- rhombohedral BiFeO₃ in R3c, germanium-on-iron substitution, 1 in 6: PBE lattice constant a 5.631 Å, lattice constant c 13.98 Å, mean distance from the doped site to its 6 nearest neighbours 1.960 Å, change in volume per atom 0.163 %